DFT results

Q: What does rev-vdW-DF2 give for RuCp2 adsorbed on TiN(111), with a full layer of O in the places of the next N (molecular adsorption, coverage 1.08 nm⁻²) (remark: not checked against measurements; an idealized termination; a bond of the surface opens)?
A: The E_slab+ads − E_slab − E_ads,free is -0.57 eV.

Task: estimate the r2SCAN+rVV10 result for InMe3 adsorbed on bare NiSi(010), in the setting Pnma, whose b is the shortest axis (molecular adsorption, coverage 0.89 nm⁻²) (remark: not checked against measurements; partly dissociated, with a bond stretched by over 18%; the thin slab distorts; the surface is metastable, as it has a lower form; at best metastable, as a reacted form is lower in r2SCAN+rVV10).
Answer: E_slab+ads − E_slab − E_ads,free -1.58 eV

Q: What does RPBE//rev-vdW-DF2 give for the Si2Cl6 adsorbate on the Si/Ti-terminated Ti5Si3(0001) facet (remark: the same calculation in rev-vdW-DF2 missed its lab check; the program warned about an electronic state; some starts fell apart, so it may be short-lived)?
A: The chemisorption or physisorption energy (negative if bound) is 0.40 eV and the formation energy taking HCl(g), SiH4(g) and H2(g) as reference states is -3.62 eV.

Q: What does ωB97M-V//r2SCAN+rVV10 give for Zr(NEtMe)4 adsorbed on bare AlN(10-10) (coverage 0.59 per nm², intact) (remark: not checked against measurements; partly dissociated, with a bond stretched by over 18%)?
A: The E_slab+ads − E_slab − E_ads,free is -6.27 eV.

Task: estimate the RPBE-D3//r2SCAN+rVV10 result for SiHCl3 on Si(111) terminated by one H atom per surface Si atom (molecular adsorption, coverage 0.87 nm⁻²) (remark: not checked against measurements).
Answer: E_slab+ads − E_slab − E_ads,free -0.28 eV

Task: estimate the ωB97M-V//r2SCAN+rVV10 result for AlMe3 adsorbed on bare InAs(110) (coverage 0.64 per nm², intact) (remark: the same calculation in r2SCAN+rVV10 missed its lab check; counts from the monomer, though the vapour can be largely dimers).
Answer: E_slab+ads − E_slab − E_ads,free -1.22 eV

Task: estimate the HSE06-D3//r2SCAN+rVV10 result for C2H6/GaN(10-10), clean surface (molecular adsorption, coverage 1.01 nm⁻²) (remark: not checked against measurements).
Answer: E_slab+ads − E_slab − E_ads,free -0.45 eV

Q: What does HSE06-D3//r2SCAN+rVV10 give for P(NMe2)3 adsorbed on α-cristobalite SiO2(101) with 4.9 single silanols per nm² (molecular adsorption, coverage 0.61 nm⁻²) (remark: the same calculation in r2SCAN+rVV10 missed its lab check)?
A: The E_slab+ads − E_slab − E_ads,free is -0.98 eV.

Task: estimate the optB88-vdW//rev-vdW-DF2 result for Ru(PhEt)(chd) adsorbed on Ru(0001) precovered with 5.0 H per nm² (1.59 nm² cell, PhEt: ethylbenzene, chd: 1,3-cyclohexadiene) (remark: the same calculation in rev-vdW-DF2 missed its lab check on clean surfaces; the search may have missed a lower arrangement of the layer).
Answer: chemisorption or physisorption energy (negative if bound) -1.80 eV and adsorption energy relative to that on the clean surface (positive = destabilized) 0.05 eV

Task: estimate the r2SCAN+rVV10//rev-vdW-DF2 result for SiCl2 on the (111) surface of iridium (remark: the same calculation in rev-vdW-DF2 missed its lab check).
Answer: chemisorption or physisorption energy (negative if bound) -4.19 eV and formation energy taking HCl(g), SiH4(g) and H2(g) as reference states -4.10 eV

Task: estimate the RPBE-D3//r2SCAN+rVV10 result for ZnEt2 adsorbed on β-Si3N4(0001) with 6.0 NH2 and 6.0 NH per nm² (coverage 0.67 per nm², intact) (remark: not checked against measurements).
Answer: E_slab+ads − E_slab − E_ads,free -0.74 eV

Task: estimate the RPBE//rev-vdW-DF2 result for cyclo[CH(CH2CH3)CH2CH2CH2CH2] adsorbate on the Ru/Si-terminated (110) facet of RuSi (CsCl type) (remark: the same calculation in rev-vdW-DF2 missed its lab check).
Answer: chemisorption or physisorption energy (negative if bound) 0.45 eV and formation energy ΔE_f with respect to gaseous CH4 and H2 6.12 eV

Task: estimate the r2SCAN+rVV10//rev-vdW-DF2 result for CH3CHCH2 adsorbed on Si-terminated tetragonal MoSi2(112) (remark: the same calculation in rev-vdW-DF2 missed its lab check).
Answer: chemisorption or physisorption energy (negative if bound) -1.45 eV and formation energy ΔE_f with respect to gaseous CH4 and H2 1.72 eV

Q: What does RPBE-D3//r2SCAN+rVV10 give for HfCl4/GaAs(110), clean surface (molecular adsorption, coverage 0.74 nm⁻²) (remark: the same calculation in r2SCAN+rVV10 missed its lab check)?
A: The E_slab+ads − E_slab − E_ads,free is -0.81 eV.

Q: What does RPBE-D3//r2SCAN+rVV10 give for atomic H on the bare (001) surface of monoclinic HfO2 (at an adsorbate coverage of 0.95 per square nanometre) (remark: not checked against measurements; the surface is metastable, as it has a lower form)?
A: The E_slab+ads − E_slab − E_ads,free is -1.42 eV and the adsorption energy with respect to 1/2 H2(g) is 0.87 eV.

Q: What does RPBE//rev-vdW-DF2 give for AlHF2 on the (110) surface of molybdenum (remark: the same calculation in rev-vdW-DF2 missed its lab check; a bond is so stretched that an adsorbate may be little more than its pieces)?
A: The chemisorption or physisorption energy (negative if bound) is -1.88 eV and the formation energy w.r.t. Al(s) + HF(g) + H2(g) is -3.96 eV.

Q: What does RPBE-D3//r2SCAN+rVV10 give for H2 adsorbed at the bare (010) face of β-Ga2O3 (molecular adsorption, coverage 0.73 nm⁻²) (remark: the surface is metastable, as it has a lower form; at best metastable, as a reacted form is lower in r2SCAN+rVV10)?
A: The E_slab+ads − E_slab − E_ads,free is -0.15 eV.

Task: estimate the ωB97M-V//r2SCAN+rVV10 result for pyridine adsorbed on amorphous Al2O3 with 7.2 F per nm² (molecular adsorption, coverage 0.90 nm⁻²) (remark: not checked against measurements; one small patch, and a learned potential made the glass; the surface is metastable, as it has a lower form).
Answer: E_slab+ads − E_slab − E_ads,free -2.08 eV

Task: estimate the rev-vdW-DF2 result for CH3I adsorbed on Co/Si-terminated CoSi2(110) (remark: this method missed its lab check).
Answer: chemisorption or physisorption energy (negative if bound) -0.82 eV and formation energy taking CH4(g), HI(g) and H2(g) as reference states -0.16 eV

Q: What does HSE06-D3//r2SCAN+rVV10 give for MeOH adsorbed on 4H-SiC(0001), with one H on each top Si atom (molecular adsorption, coverage 1.02 nm⁻²) (remark: not checked against measurements)?
A: The E_slab+ads − E_slab − E_ads,free is -0.20 eV.

Q: What does rev-vdW-DF2 give for chd adsorbed on Rh(111) precovered with 1.9 acac per nm² (1.57 nm² cell, acac: acetylacetonate, chd: 1,3-cyclohexadiene) (remark: this method missed its lab check on clean surfaces)?
A: The chemisorption or physisorption energy (negative if bound) is -2.04 eV.

Q: What does r2SCAN+rVV10//rev-vdW-DF2 give for AlBr2I adsorbed on the (110) facet of Al3Ta with Al as the terminating layer (remark: the same calculation in rev-vdW-DF2 missed its lab check)?
A: The chemisorption or physisorption energy (negative if bound) is -2.63 eV and the ΔE_form (ref. Al(s), HBr(g), HI(g), H2(g)) is -5.65 eV.

Task: estimate the r2SCAN+rVV10//rev-vdW-DF2 result for Al(C2H5)2F on Al-terminated γ-TiAl(110) (remark: the same calculation in rev-vdW-DF2 missed its lab check; the slab's lower magnetic state isn't used).
Answer: chemisorption or physisorption energy (negative if bound) -1.86 eV and ΔE_form (ref. Al(s), CH4(g), HF(g), H2(g)) -0.04 eV

Q: What does RPBE-D3//r2SCAN+rVV10 give for TiCl4 adsorbed on the clean m-ZrO2(-111) surface (molecular adsorption, coverage 0.75 nm⁻²) (remark: not checked against measurements)?
A: The E_slab+ads − E_slab − E_ads,free is -2.27 eV.